DFT results

With RPBE//rev-vdW-DF2, we obtain for atomic F adlayer on Si/Ti-terminated Ti5Si3(0001) (slab cell with a surface area of 1.44 nm²) (remark: not checked against measurements; the surface itself rearranges; lies above a mixture of thinner and denser layers in rev-vdW-DF2; its magnetic state may differ from rev-vdW-DF2's; the program warned about an electronic state) an average formation energy per adsorbate with respect to F2 gas, 12.5 adsorbates/nm² of -3.63 eV.

With optB88-vdW//rev-vdW-DF2, we obtain for an adlayer of Cp on Si-terminated TiSi(210) (axes b < c < a) (slab cell with a surface area of 0.97 nm²) (remark: not checked against measurements; a forced packing, past saturation) an average formation energy per adsorbate with respect to CH4 and H2 gases, 5.1 adsorbates/nm² of 5.86 eV.